Calculated properties

half-monolayer (2×1) phase of O in triply coordinated sites on Mo(110), surface Mo atom (bonded to 2 O and 10 Mo, and to O of the adsorbate; 1.1 Å below the adsorbate-free surface's top heavy atom) beside intact adsorbed tricarbonyl(2,3-dimethylbutadiene)ruthenium, surface concentration Γ = 0.89 nm⁻² by r²SCAN+rVV10 (remark: at best metastable, as a reacted form is lower) → shortest bond length Mo-O 2.04 Å, longest bond length Mo-O 2.09 Å, shortest bond length Mo-Mo 2.60 Å, longest bond length Mo-Mo 3.20 Å, bond length Mo-O (to the adsorbate) 2.28 Å